compound & symmetry & system & method & result \\
\hline
Sn$_3$Ge$_3$STe$_5$ & Cm & - & WC & volume 28.1 Å³/atom \\
ordered Ga$_{0.625}$Al$_{0.375}$Te$_{0.125}$Se$_{0.875}$ & P3m1 & at 3 GPa & PET-OMAD-S+D3(BJ) (machine-learned potential) & volume 22.1 Å³/atom \\
Mn$_2$LaSiN & Cmcm & +0.75% uniaxial strain along [100] & PBEsol+DMFT & largest lasting moment of a d shell in the paramagnet 3.574 μB; largest instantaneous moment of a d shell 3.778 μB \\
SnHfS$_3$Se & Pm & - & HSE06+D3(BJ) & calculated smallest direct gap 1.326 eV; hole mass (harmonic mean over directions) 0.490 m_e \\